Simulation summary

PBEsol ΔSCF on r²SCAN+rVV10 geometries gives a C atom (bonded to H, 2 C and Hf; one of 5 alike) of intact adsorbed HfCp(NMe2)3 on SiO2 (amorphous, dried, strained and exposed Si, free OH: 1.4/nm²) (coverage 0.69 per nm²) (remark: not checked against measurements; one small patch, and a learned potential made the glass; the surface is metastable, as it has a lower form; partly dissociated, with a bond stretched by over 18%) a C 1s ΔBE relative to C bound to H, 2 C and Hf in gaseous CpHf[N(CH3)2]3 of 1.01 eV. r²SCAN ΔSCF on r²SCAN+rVV10 geometries predicts that a C atom (in C8H20N2Si; bonded to 3 H and C; C-C 1.53 Å; one of 3 alike) of reacted SiH2(NHtBu)2 (split into C8H21N2Si (on Ru) and H (on Ru)) on adsorbate-free Ru(0001) (coverage 0.63 per nm²) (remark: not checked against measurements; other products may be lower; a charge-transfer final state, so the main line may lie higher) has a core-level C 1s binding-energy shift (relative to C bonded to 3 H and C in gaseous SiH2(NHtBu)2, after adding the adsorbate-free surface's work function) of -0.36 eV and a final-state (screening) part of the C 1s shift (relative to C bonded to 3 H and C in gaseous SiH2(NHtBu)2, after adding the adsorbate-free surface's work function) of -1.52 eV. r²SCAN ΔSCF on r²SCAN+rVV10 geometries predicts that a C atom (in C13H17HfO; bonded to H, 2 C and Hf; C-C 1.41 to 1.42 Å, C-Hf 2.55 Å; one of 4 alike) of the adsorbed product of the step O-H* + Hf(MeCp)2Me(OMe) → O-Hf(MeCp)2(OMe)* + CH4 on hydroxylated α-Al2O3(0001) termination with 15.3 μ-OH/nm² (coverage 0.73 per nm²) (remark: not checked against measurements; the product may have lower forms) has a core-level C 1s binding-energy shift (relative to C bonded to H, 2 C and Hf in gaseous Hf(MeCp)2Me(OMe), 1.42, 1.42 and 2.50 Å from its heavy neighbours) of -1.61 eV, an initial-state part of the C 1s shift (relative to C bonded to H, 2 C and Hf in gaseous Hf(MeCp)2Me(OMe), 1.42, 1.42 and 2.50 Å from its heavy neighbours) of -0.86 eV and a final-state (screening) part of the C 1s shift (relative to C bonded to H, 2 C and Hf in gaseous Hf(MeCp)2Me(OMe), 1.42, 1.42 and 2.50 Å from its heavy neighbours) of -0.75 eV. PBEsol ΔSCF on r²SCAN+rVV10 geometries predicts that a C atom (in C3H9Si; bonded to 3 H and Si; one of 3 alike) of reacted SiHMe3 (split into C3H9Si (on Ir) and H (on Ir)) on adsorbate-free Ir(111) (coverage 0.98 per nm²) (remark: not checked against measurements; other products may be lower) has a core-level C 1s binding-energy shift (relative to C bonded to 3 H and Si in gaseous SiHMe3, after adding the adsorbate-free surface's work function) of -1.38 eV. HSE06 ΔSCF on r²SCAN+rVV10 geometries gives a C atom (in C2H6Al; bonded to 3 H and Al; one of 2 alike) of the adsorbed product of the step Si-H* + AlMe3 → Si-AlMe2* + CH4 on Si(100)-(2×1), with one H on each dimer atom (coverage 0.85 per nm²) (remark: not checked against measurements; the product may have lower forms) a C 1s binding energy shift relative to C bonded to 3 H and Al in gas-phase trimethylaluminum of -0.93 eV. r²SCAN ΔSCF on r²SCAN+rVV10 geometries predicts that a C atom (bonded to 3 H and C) of intact adsorbed BuSH on bare CoSi2(111), ending in a Si-Co-Si trilayer (coverage 0.91 per nm²) (remark: not checked against measurements; the hole is probably overscreened in this small cell) has a core-level C 1s binding-energy shift (relative to C bonded to 3 H and C in gaseous BuSH, after adding the adsorbate-free surface's work function) of -0.60 eV and a final-state (screening) part of the C 1s shift (relative to C bonded to 3 H and C in gaseous BuSH, after adding the adsorbate-free surface's work function) of -1.35 eV. r²SCAN ΔSCF on r²SCAN+rVV10 geometries gives a C atom (bonded to O and Mo, and to O of the surface) of intact adsorbed Mo(CO)6 on clean monoclinic HfO2(-111) slab (coverage 0.76 per nm²) (remark: not checked against measurements; less sure, as electrons probably drifted into a level that the hole pulls down) a core-level C 1s binding-energy shift (relative to C bonded to O and Mo in gaseous hexacarbonylmolybdenum) of -1.32 eV and a final-state (screening) part of the C 1s shift (relative to C bonded to O and Mo in gaseous hexacarbonylmolybdenum) of -1.30 eV. PBEsol ΔSCF on r²SCAN+rVV10 geometries gives a C atom (in C2H6N; bonded to 3 H and N; one of 2 alike) of the adsorbed product of the step SiMe3(NMe2) → SiMe3* + NMe2* on clean β-Si3N4(0001) surface (coverage 0.67 per nm²) (remark: not checked against measurements; the surface is metastable, as it has a lower form; the product may have lower forms) a shift in carbon 1s binding energy from its value for C bonded to 3 H and one N in N,N-dimethyltrimethylsilylamine vapour of -0.36 eV.